We ran PET-OMat-S (machine-learned potential) on RePd5Pb in P4/mmm, no. 123 and found that its polycrystalline shear modulus in the Voigt-Reuss-Hill approximation is 44.90 GPa, its Hill-averaged Young's modulus is 120.5 GPa, its elastic constant C11 is 187.4 GPa, its elastic constant C12 is 114.7 GPa, its elastic constant C13 is 98.31 GPa and its elastic constant C33 is 156.2 GPa.